Computed values

V₅Co (Cmmm), (001) biaxial strain, ε = +0.75%
functional: r2SCAN meta-GGA
volume: 12.7 Å^3/atom